Calculated properties

Task: estimate the a calculation of effective masses (r2SCAN on HSE06's structure, without spin-orbit coupling) result for LiGaO2 (space group Pna21).
Answer: magnitude of the exchange splitting of the conduction band edge 0.00 eV, splitting between the lowest and next conduction bands at the conduction band minimum 3.43 eV, minimum VB1–VB2 splitting over states near the VBM 0.01 eV, minimum eigenvalue of the hole effective-mass tensor 0.95 m0, maximum eigenvalue of the hole effective-mass tensor 4.30 m0 and magnitude of the exchange splitting of the valence band edge 0.00 eV

Task: estimate the a calculation of effective masses (r2SCAN on HSE06's structure, without spin-orbit coupling) result for Li2GeSiO2N2 (space group No. 31).
Answer: magnitude of the exchange splitting of the conduction band edge 0.00 eV, splitting between the lowest and next conduction bands at the conduction band minimum 1.60 eV, minimum VB1–VB2 splitting over states near the VBM 0.57 eV, minimum eigenvalue of the hole effective-mass tensor 0.56 m0, magnitude of the exchange splitting of the valence band edge 0.00 eV and VB1–VB2 splitting at the VBM 0.72 eV

Task: estimate the a calculation of effective masses (r2SCAN on HSE06's structure, without spin-orbit coupling) result for hafnium pyroarsenate (HfAs2O7) (space group No. 176).
Answer: magnitude of the exchange splitting of the conduction band edge 0.00 eV, splitting between the lowest and next conduction bands at the conduction band minimum 1.11 eV, minimum VB1–VB2 splitting over states near the VBM 0.00 eV, minimum eigenvalue of the hole effective-mass tensor 4.55 m0, maximum eigenvalue of the hole effective-mass tensor 9.09 m0 and magnitude of the exchange splitting of the valence band edge 0.00 eV